Computed values

[r²SCAN+rVV10] ZrTeSe (space group P3m1, trigonal): reflectivity (450 nm) = 22 %, reflectivity (550 nm) = 40 %, reflectivity (633 nm) = 52 %, reflectivity (650 nm) = 54 %
[r²SCAN+rVV10] ZrY3Sb4 (space group P2/c, monoclinic): nearest-neighbour Zr–Sb distance = 2.97 Å, nearest-neighbour Y–Sb distance = 3.04 Å
[r2SCAN meta-GGA] Cr4NbSc (space group F-43m, cubic): slope of ln(magnetic moment) vs. ln(volume) = 6.40, incompressibility K = 51.3 GPa
[r2SCAN meta-GGA] LaAsS (space group Pnma, orthorhombic): As–As nearest-neighbor distance = 2.48 Å, nearest-neighbour La–S distance = 2.92 Å
[r2SCAN meta-GGA] Pd3Mg2P (space group R-3m, rhombohedral): volume per atom = 16 Å³/atom
[r²SCAN+U] MnP4O11 (space group P21/c, monoclinic): Mn local moment = 4.28 Bohr magnetons
[r2SCAN meta-GGA] Fe4GeAs3 (space group Pm, monoclinic): net spin moment = 0.0 μ_B/atom
[r²SCAN+U] TiInF5 (space group Immm, orthorhombic): effective mass of electrons along the crystallographic a axis = 1.8 m_e, effective electron mass in the b direction = 37 m_e
[r²SCAN+rVV10] RuSe2Br6 (space group C2/m, monoclinic): Ru 4d orbital occupancy per atom = 7.1, occupied Ru 4d band center relative to the valence band maximum = -1.70 eV, Se 4p orbital occupancy per atom = 3.7, Br 4p orbital occupancy per atom = 5.2, occupied Br 4p band center relative to the valence band maximum = -2.84 eV
[r2SCAN meta-GGA] Ca4GeP (space group P4/mmm, tetragonal): volume per atom = 28 Å³/atom
[r2SCAN meta-GGA] ZnCu5Pd2 (space group Pbam, orthorhombic): absorption cross section per unit volume of a small sphere in water from 400 to 700 nm = 21 μm²/μm³, absorption cross section per unit volume of a small sphere in water from 700 to 1350 nm = 3.2 μm²/μm³
[r2SCAN meta-GGA] CoNiCuS4 (space group Imma, orthorhombic): reflectivity (450 nm) = 48 %, reflectivity (550 nm) = 47 %, reflectivity (633 nm) = 44 %, reflectivity (650 nm) = 44 %
[r2SCAN meta-GGA] PtNi5Co6 (space group Immm, orthorhombic) (remark: metallic, and in good metals electrons carry most of the heat): B/G = 2.65, longitudinal wave speed cL = 5.66 km s⁻¹, transverse speed of sound = 2.84 km s⁻¹, mean sound speed = 3.18 km s⁻¹, characteristic Debye temperature Θ = 424 K, theoretical minimum κL = 1.3 W m-1 K-1
[r²SCAN+rVV10] antimony(III) oxyfluoride (space group P21/m, monoclinic): formation energy relative to the convex hull = 21 meV per atom, cohesive energy = 4.10 eV per atom, density = 5.13 g/cm3, ΔEf with SOC = -1.910 eV per atom
[r2SCAN meta-GGA] Ag5Ca6Ge (space group Cmmm, orthorhombic): average Bader charge of Ca = 1.34 e, average Bader charge of Ag = -1.23 e, average Bader charge of Ge = -1.90 e
[r²SCAN + spin-orbit coupling] Au5Cs7O2 (space group Immm, orthorhombic): r2SCAN+SOC band gap = 0.96 eV